First-principles data

PBEsol gives the band of the O-H stretch of OH bonded to Ga and In (2 modes per cell) on amorphous InGaZnO4 surface with 6.9 OH groups per nm² (slab model with a cell area of 1.2 nm²) (remark: not checked against measurements; one small patch, and a learned potential made the glass) an infrared band strength per cell for out-of-plane polarisation of 40 km/mol. optB88-vdW//rev-vdW-DF2 gives the reaction CCCC* → 2 C2* on Si-terminated MnP-type RhSi(011) (axes b < a < c) (remark: the same calculation in rev-vdW-DF2 missed its lab check) an activation energy (E_a) relative to the adsorbed reactant state of 2.27 eV.